Calculated properties

DFT (r2SCAN) gives RbBrF<sub>2</sub> (space group R-3m) (-2.25% biaxial strain in the (0001) plane, other dimensions held) an elastic strain energy of 3.373 meV atom⁻¹ and a ⟨σ<sub>∥</sub>⟩ (tension positive) of -0.946 GPa.